With PBEsol, we obtain for YScP [Pnma] a total magnetic moment per atom of 0.00 Bohr magnetons per atom.
With r2SCAN, we obtain for Nb₂RhAg₃S₆ [R3̄m] a total magnetic moment per atom of 0.00 Bohr magnetons per atom.